Computed values

Task: estimate the r2SCAN+rVV10 and r2SCAN result for Ti₂Se₉ (P1̄, no. 2).
Answer: strongest IR peak position 245 cm⁻¹, integrated intensity of the strongest infrared absorption band 758 km/mol, total integrated IR intensity 1857 km/mol and highest polar LO phonon frequency 339 cm⁻¹

Task: estimate the r2SCAN+rVV10 result for Sr₂AlGeP (P2₁/m, no. 11).
Answer: mean Sr on-site force constant 70 N/m, mean Al on-site force constant 135 N/m, mean Ge on-site force constant 85 N/m and mean P on-site force constant 132 N/m

Q: What does r²SCAN give for smirnite (Bi₂O₂(TeO₃))?
A: The powder SHG coefficient is 4.00 pm/V, the d_max for E(2ω) ∥ E(ω) is 6.43 pm/V and the Miller coefficient is 0.056 pm/V.

Task: estimate the r²SCAN result for BaMgTe₂O₇ (Ama2, no. 40) (remark: signs depend on the cell's orientation).
Answer: electronic contribution to the electro-optic coefficient r23 0.45 pm/V, electronic contribution to the electro-optic coefficient r13 0.42 pm/V, electronic contribution to the electro-optic coefficient r33 -1.67 pm/V, electronic contribution to the electro-optic coefficient r51 0.38 pm/V and electronic contribution to the electro-optic coefficient r42 0.37 pm/V